Simulation summary

We ran LDA on a Co-on-Si substitution in NiSi (Pmmn) (25% Co doping) and found that its average DOS within approximately ±0.4 eV of the Fermi level is 0.757 states/eV per atom.
We ran PBEsol on a N-on-O substitution (4-fold site) in Cu2WO5 (C2/m) (1 in every 20 substituted) and found that its average DOS within approximately ±0.4 eV of the Fermi level is 0.303 states/eV per atom, its spin polarization near the Fermi level is -13.63 %, its total spin magnetic moment of the cell is 1.048 Bohr magnetons and its maximum spin magnetic moment on a single atom is 0.490 Bohr magnetons.
We ran r2SCAN+D3(BJ)+SOC on Hf3Ta2NbC6 (P-3m1) and found that its average DOS within approximately ±0.4 eV of the Fermi level is 0.267 states/eV per atom.
We ran PBEsol on a Be-on-Au substitution in Au3Cu (Pm-3m) (1 in every 24 substituted) and found that its average DOS within approximately ±0.4 eV of the Fermi level is 0.310 states/eV per atom.
We ran r2SCAN on a neutral Ti antisite on the Cu site in Ti3Cu (Pm-3n) (32-site supercell) and found that its average DOS within approximately ±0.4 eV of the Fermi level is 1.242 states/eV per atom.
We ran r2SCAN on Al substituting for Fe (site 1 of 4) in Fe9CoPt2 (P4/mmm) (1 in 18) and found that its average DOS within approximately ±0.4 eV of the Fermi level is 0.538 states/eV per atom, its spin polarization near the Fermi level is -48.62 %, its total spin magnetic moment of the cell is 53.52 Bohr magnetons and its maximum spin magnetic moment on a single atom is 3.087 Bohr magnetons.
When Yb2Ni12P7 (P-6) is calculated with SG4 (remark: doubtful: the average over energy may be far from the value at the Fermi level itself, and can even change the other way), the average DOS within approximately ±0.4 eV of the Fermi level is 0.557 states/eV per atom.
We ran OFR2 on IrCo2Al4 (Cmmm) and found that its average DOS within approximately ±0.4 eV of the Fermi level is 0.456 states/eV per atom.
We ran HSE06+D3(BJ) on Zr2PS2 (R-3m) and found that its average DOS within approximately ±0.4 eV of the Fermi level is 0.279 states/eV per atom.
We ran HSE03 on Sn substituting for W in WAs2 (C2/m) (16.7% Sn) and found that its average DOS within approximately ±0.4 eV of the Fermi level is 0.373 states/eV per atom.
When a neutral In vacancy in La2ZnIn (P4/mmm) (32-site supercell) is calculated with HSE06, the average DOS within approximately ±0.4 eV of the Fermi level is 0.705 states/eV per atom.
When CaIrAl5Ga (P4mm) is calculated with PBEsol, the average DOS within approximately ±0.4 eV of the Fermi level is 0.349 states/eV per atom and the E_mix (ref. CaIrGa6 and CaIrAl6, both P4/mmm) is -63.72 meV/atom.
We ran PBEsol on a neutral Hf vacancy in HfPtCuIn (F-43m) (32-site supercell) and found that its average DOS within approximately ±0.4 eV of the Fermi level is 0.430 states/eV per atom.
When Au2In2SnSb (P-4m2) is calculated with HSE06, the average DOS within approximately ±0.4 eV of the Fermi level is 0.349 states/eV per atom.
When a neutral H interstitial in Ti3TaC2N2 (R-3m) (32-atom cell) is calculated with r2SCAN+SOC, the average DOS within approximately ±0.4 eV of the Fermi level is 0.345 states/eV per atom.
We ran HISS on a Na-on-Ti substitution in B11 TiAg (1 in every 16 substituted) and found that its average DOS within approximately ±0.4 eV of the Fermi level is 0.335 states/eV per atom.
When TiRhP (P31m) is calculated with SCAN+rVV10, the average DOS within approximately ±0.4 eV of the Fermi level is 0.603 states/eV per atom.
We ran optB88-vdW on Au substituting for Pt in LaPt2PdSi2 (C2/m) (1 in 8) and found that its average DOS within approximately ±0.4 eV of the Fermi level is 0.496 states/eV per atom.
When a neutral Te vacancy (site 3 of 3) in Hf5Se7Te3 (P3m1) (45-atom cell) is calculated with OFR2, the average DOS within approximately ±0.4 eV of the Fermi level is 0.301 states/eV per atom.
When a neutral As vacancy (site 2 of 2) in Ga5NAs4 (Imm2) (30-site supercell) is calculated with r2SCAN, the average DOS within approximately ±0.4 eV of the Fermi level is 0.109 states/eV per atom.
When an As-on-Sb substitution in ScPd6Sb (P4/mmm) (1 in every 4 substituted) is calculated with r2SCAN+SOC, the average DOS within approximately ±0.4 eV of the Fermi level is 0.438 states/eV per atom.
We ran PBEsol on a neutral Au vacancy (site 5 of 5) in Au12Ag3Ga (P4/mmm) (32-atom cell) and found that its average DOS within approximately ±0.4 eV of the Fermi level is 0.311 states/eV per atom.
When a neutral Co vacancy (site 2 of 2) in NbCo3Ni3Al (Amm2) (32-site supercell) is calculated with HSE06, the average DOS within approximately ±0.4 eV of the Fermi level is 0.373 states/eV per atom, the spin polarization near the Fermi level is -17.20 %, the total spin magnetic moment of the cell is 17.19 Bohr magnetons and the maximum spin magnetic moment on a single atom is 1.818 Bohr magnetons.
When ordered Rh2ZnSn0.5Si0.5 (P4/mmm) is calculated with r2SCAN+D3(BJ), the average DOS within approximately ±0.4 eV of the Fermi level is 0.299 states/eV per atom.
We ran r2SCAN on a nanosheet of MnCoNiSe3 (remark: doubtful) and found that its average DOS within approximately ±0.4 eV of the Fermi level is 0.578 states/eV per atom, its spin polarization near the Fermi level is 32.40 % and its maximum spin magnetic moment on a single atom is 3.840 Bohr magnetons.
When Fe2NiSn3 (Cmmm) is calculated with PBEsol, the average DOS within approximately ±0.4 eV of the Fermi level is 0.740 states/eV per atom, the spin polarization near the Fermi level is -22.99 % and the maximum spin magnetic moment on a single atom is 1.515 Bohr magnetons.
When an Y-on-Sr substitution in Sr2Cu3InSn4 (C222) (1 in every 6 substituted) is calculated with r2SCAN, the average DOS within approximately ±0.4 eV of the Fermi level is 0.276 states/eV per atom.
When a Ru-on-Fe substitution (site 1 of 6) in Fe6Pt2PdNi (P4mm) (16.7% Ru doping) is calculated with r2SCAN, the average DOS within approximately ±0.4 eV of the Fermi level is 0.763 states/eV per atom, the spin polarization near the Fermi level is -36.07 %, the total spin magnetic moment of the cell is 17.21 Bohr magnetons and the maximum spin magnetic moment on a single atom is 3.302 Bohr magnetons.
When Y6P5As (C2/m) is calculated with LDA, the average DOS within approximately ±0.4 eV of the Fermi level is 0.113 states/eV per atom.
We ran PBEsol on a neutral Cu antisite on the Mn site in L21 MnCu2Al (32-site supercell) and found that its average DOS within approximately ±0.4 eV of the Fermi level is 0.402 states/eV per atom, its spin polarization near the Fermi level is -19.69 %, its total spin magnetic moment of the cell is 23.79 Bohr magnetons and its maximum spin magnetic moment on a single atom is 3.303 Bohr magnetons.
When a neutral Pd vacancy (site 2 of 5) in MgZr3Pd12 (P4/mmm) (32-site supercell) is calculated with r2SCAN+SOC, the average DOS within approximately ±0.4 eV of the Fermi level is 0.335 states/eV per atom.
When a neutral P vacancy in V5B2P (I4/mcm) (32-site supercell) is calculated with PBEsol, the average DOS within approximately ±0.4 eV of the Fermi level is 0.556 states/eV per atom.